Calculated properties

initially bare Si(111), with adatoms and rest atoms (2×2), after adsorbing 1.3 Br per nm², removal of one surface atom as SiBr2(g), 1.53 nm² cell
functional: r²SCAN+rVV10
remark: not checked against measurements; an upper bound
minimum removal energy over the sites sampled, any ligands coming from the surface: 4.37 eV